Simulation summary

We ran LAK on Cs3Nb2BiO9 (P-3m1) (remark: doubtful: it includes the strain energy of another functional's geometry) and found that its E_form is -2.0 eV atom⁻¹.
When L10 TaIr is calculated with vdW-DF3-opt1, the E_form is -0.6 eV atom⁻¹.
We ran SevenNet-0 (machine-learned potential) on GdYO2F2 (C2/m) and found that its E_form is -3.8 eV atom⁻¹.
We ran r2SCAN on MgCdSnSeS2 (Cm) and found that its E_form is -0.9 eV atom⁻¹.
When CaAgRhH6 (F-43m) is calculated with MS2, the E_form is -0.3 eV atom⁻¹.
We ran rMS-RPBEl on Y3Cu (P4/mmm) and found that its E_form is -0.1 eV atom⁻¹.
When Sn2HfGeN4 (Cm) is calculated with PBEsol, the E_form is -0.4 eV atom⁻¹.
When Ga3Al3P5As (P3m1) is calculated with PBEsol, the E_form is -0.5 eV atom⁻¹.
When La6As2PSb3 (C2/m) is calculated with MACE-MPA-0 (machine-learned potential), the E_form is -1.4 eV atom⁻¹.
We ran r2SCAN on Sc2SnC (R-3m) and found that its E_form is -0.8 eV atom⁻¹.
We ran r²SCAN+D3(BJ) on B3Sb2P (Cmc2_1) and found that its E_form is 0.1 eV atom⁻¹.
When LiAgAl2Te2Se2 (C2) is calculated with LDA (remark: doubtful: it includes the strain energy of another functional's geometry), the E_form is -0.6 eV atom⁻¹.